Simulation summary

crystal & symmetry & system & method & result \\
\hline
NaIO2Cl2 & Cmcm & - & SevenNet-0 (machine-learned potential) & volume 23.5 Å³/atom \\
SnSc$_{2}$Te$_{4}$ & - & ultrathin sheet & LDA & electron affinity 4.80 eV \\
scotlandite (PbSO$_{3}$) & - & uniaxial strain ∥ [001]: -1% & PBEsol & energy relative to the unstrained cell 0.336 meV/atom; uniaxial stress, positive in tension -0.625 GPa \\
Mg2CdZnO4 & P4mm & +1.6% uniaxial strain along [110], other dimensions held & PBEsol & mean distance to the nearest neighbour 2.096 Å; shortest distance from O to its first shell of neighbours 2.035 Å; longest distance from O to its first shell of neighbours 2.395 Å \\